Task: estimate the r2SCAN+rVV10 result for Rb2SrThSe4 (P2/m, No. 10).
Answer: formation energy from the elements -1.97 eV atom⁻¹

Q: What does r2SCAN give for MgGa (P4/mmm)?
A: The formation energy from the elements is -0.13 eV atom⁻¹.
When MgGa (I41/a) is measured, the formation enthalpy is -26 kJ/mol, or -0.13474 eV/atom (referred to solid Mg and solid Ga).

Task: estimate the r2SCAN result for La3NiSn3Ge2 (P-62m, No. 189).
Answer: formation energy from the elements -0.70 eV atom⁻¹

Q: What does r2SCAN give for Mn4CoPt15 (P4/mmm, No. 123)?
A: The formation energy from the elements is -0.44 eV atom⁻¹.